When tetragonal Rb2Na2PBr [P4mm, No. 99] is calculated with PET-MAD-S 1.6 (machine-learned potential) (remark: without LO-TO splitting), the highest-frequency Γ mode without LO–TO splitting is 251 cm^-1. We ran GFN1-xTB (tight binding) on monoclinic Pb6CdZnSe8 [P2/m, No. 10] (remark: without LO-TO splitting) and found that its highest-frequency Γ mode without LO–TO splitting is 190 cm^-1.